Calculated properties

According to PBE, CaF2-type nickel disilicide has a mean density of states in a window of roughly ±0.2 eV centred on E_F of 0.295 states/eV per atom and a Fermi-surface average of v_F of 6.619 10⁵ m/s.
At the r2SCAN+D3(BJ)+SOC level, YSn₃ [Fm3̄m] shows a mean density of states in a window of roughly ±0.2 eV centred on E_F of 0.661 states/eV per atom and a Fermi-surface average of v_F of 6.192 10⁵ m/s.
According to WC, zirconium nitride (ZrN) [P6₃/mmc] (-1% biaxial strain in the (0001) plane) has a mean density of states in a window of roughly ±0.2 eV centred on E_F of 0.283 states/eV per atom.
At the r2SCAN+rVV10 level, Ta₃NbC₄ [Cmmm] shows a mean density of states in a window of roughly ±0.2 eV centred on E_F of 0.312 states/eV per atom.